1. clean bixbyite Y2O3(111), ligand transfer O* + MoF6 → O-MoF5* + F*, which hands F to a top Y atom (originally bonded to 5 O), 1.94 nm² slab cell: r2SCAN+rVV10 fluorine-yttrium distance in the transition-state geometry, for the bond that forms 2.28 Å, molybdenum-oxygen distance in the transition-state geometry, for the bond that forms 1.73 Å, interatomic Mo-F distance in the activated complex (bond cleaved by the reaction) 2.74 Å, lower bound on the imaginary frequency of the first-order saddle point 91 1/cm